Crystal  Symmetry  Functional  Result
barium thioaluminate (BaAl2S4)  Cccm  r²SCAN and r²SCAN+rVV10  electronic part of the relative permittivity (εel) 4.12; ionic part of the relative permittivity 3.28; refr. index 2.03; linear birefringence 0.069; reflectivity below the band gap 0.116; electronic contribution to the polarizability 21.5 Å³ per formula unit
Cs2SnSe3  C2/m  r²SCAN and r²SCAN+rVV10  electronic part of the relative permittivity (εel) 4.01; ionic part of the relative permittivity 3.38; refr. index 2.00; linear birefringence 0.149; reflectivity below the band gap 0.112; electronic contribution to the polarizability 28.2 Å³ per formula unit
CaMn2SnO6  R3  HSE06 hybrid DFT  electronic part of the relative permittivity (εel) 5.92; refr. index 2.43; linear birefringence 0.146; reflectivity below the band gap 0.174; electronic contribution to the polarizability 17.3 Å³ per formula unit
Ag2InBSe4  I-4  HSE06 hybrid DFT  electronic part of the relative permittivity (εel) 7.35; refr. index 2.71; linear birefringence 0.019; reflectivity below the band gap 0.213; electronic contribution to the polarizability 30.5 Å³ per formula unit